Simulation summary

Formula & Symmetry & Case & Method & Remark & Result \\
\hline
cyclo[CCCH(O)CHCH]* → CHCHCCCHO* on Mo(321) & - & - & r²SCAN+rVV10//rev-vdW-DF2 & not checked against measurements & surface reaction energy ΔE, each adsorbate in its own cell -0.44 eV \\
monoclinic IGZO & #10 & substitutional Si impurity at the Ga site, Ga and Zn ordered in rows, charge +1, atom: O with 1 Si at 1.67 Å, 1 Ga at 2.00 Å and 1 Zn at 2.10 Å, 1.7 Å from the defect & PBEsol ΔSCF on r²SCAN geometries & such values missed their lab check & O 1s core-level shift relative to the same site in the perfect crystal 0.96 eV; O 1s core-level binding energy shift relative to the average over O sites in the perfect crystal 1.22 eV \\
substrate-free Hf₀.₅Zr₀.₅O₂ film 2 cation layers thick, cut parallel to the (101) plane of the tetragonal P42/nmc crystal & - & alternating Hf/Zr planes, 2 F substituting for each of 4 O per 45 Å² per side, indexed to a 3.6 × 3.6 × 5.2 Å cell & r²SCAN+rVV10 & not checked against measurements; the film left that phase as it relaxed, and what it became depends on the search; the phase may yet survive in DFT & average surface M–O_3c bond length 2.06 Å; average Bader charge of 3-fold coordinated surface O -1.25 e; average surface M–O_4c bond length 2.21 Å; average Bader charge of 4-fold coordinated surface O -1.33 e \\
amorphous phase of In-Ga-Zn-O with 10:1:1 cation stoichiometry & - & Zn atom (bonded to 4 O; 3.91 Å from the defect) at an O vacancy (charge 0; the missing O was bonded to 3 In; nearest metals In at 1.5 Å, In at 1.9 Å, In at 2.6 Å, In at 3.0 Å and In at 3.5 Å) & r²SCAN & not checked against measurements; a learned potential made the glass; with the core hole its sign may differ & Zn 1s binding energy shift without final-state effects, relative to the Zn average in the defect-free film 0.29 eV; Zn 1s binding energy shift in the initial-state approximation, relative to the same atom without the defect 0.07 eV \\
anatase TiO2 with 1 Zn for Ti and 2 interstitial H in 8 formula units & - & lowest arrangement found, stress-free, space group P1, the ideal anatase cell's axes a ≤ b, single domain at 0 K and fixed strain & GGA-PBEsol & the same calculation in r2SCAN+rVV10 missed its lab check & static relative permittivity εr (lowest principal value) 23.4; second-largest principal static dielectric constant 64.7; static relative permittivity εr (maximum principal value) 72.1 \\
cubic AgAlLi₂ & #216 & cell and coordinates from the r²SCAN meta-GGA & PBEsol + Boltzmann transport with a constant mean free path & the same calculation in r2SCAN missed its lab check & effective carrier density derived from the magnitude of the averaged Hall coefficient at 295 K 10.2 ×10²² cm⁻³; μ_Hall/ℓ (T = 295 K, MFP ℓ in nm) 0.688 cm² V⁻¹ s⁻¹ \\
Cu/Au(111) (single adatom, B step, triangular microfacet) & - & - & transition-state theory on r²SCAN+rVV10 & this method missed its lab check on barriers & k_hop,down per path (T = 25 °C) 160000 s⁻¹; k_hop,down per path (T = 100 °C) 4.5e+06 s⁻¹; k_hop,down per path (T = 250 °C) 2.1e+08 s⁻¹; k_hop,down per path (T = 400 °C) 1.7e+09 s⁻¹ \\
the aqueous cleavage of the Si-Si bond of SiF-Si across the dimer of a nine-atom cage cut from Si(100) and capped with H (a cluster model of silicon) by HF2⁻ & - & 3 further explicit waters, etchant at 1 mol/L, associative path & PBE0-D3(BJ)/SMD//B3LYP-D4 & this method missed its lab check; the change with temperature is unreliable & log10(k_Eyring/s⁻¹) per bond at 80 °C with 1 mol/L etchant 1.3 \\